First-principles data

Compound	System	Functional	Remark	Core-level Ru 3d5/2 binding energy (from the Fermi level, calibrated to one measured line) [eV]	Core-level Ru 3d5/2 binding-energy shift (relative to the substrate's own line) [eV]
Ru(0001)-(1×1)-H with H in all fcc hollows	surface Ru atom (bonded to 2 H and 9 Ru; level with the adsorbate-free surface's top heavy atom; one of 3 alike) beside reacted 1,3-dimethylimidazol-2-ylidene (turned into C5H9N2 (with H from the slab, with no bond to the surface)), adsorbed at an areal density of 0.99/nm²	RPBE ΔSCF on r2SCAN+rVV10 geometries	its lab check passed, but had no case like this; other products may be lower	279.74	-0.26